One impact of a neutral 25 eV Ar atom on α-cristobalite SiO2(101) with 4.9 Si-H per nm² (incident along the normal, on a line that passes 0.66 Å from H 0.8 Å above the top and 1.16 Å from Si 0.5 Å below the top, slab at 0 K) was studied in r²SCAN molecular dynamics (remark: the total energy wasn't well conserved; one trajectory, not a mean), where its energy of the most energetic Si recoil in the target equals 3.40 eV, its energy of the most energetic O recoil in the target equals 4.70 eV and its energy of the most energetic H recoil in the target equals 2.31 eV.